First-principles data

According to r2SCAN+SOC, the neutral B_i defect in Zr3IrN (Cmcm, orthorhombic) (30-atom supercell, referenced to the pure elements) has a defect formation enthalpy ΔHf of 0.16 eV.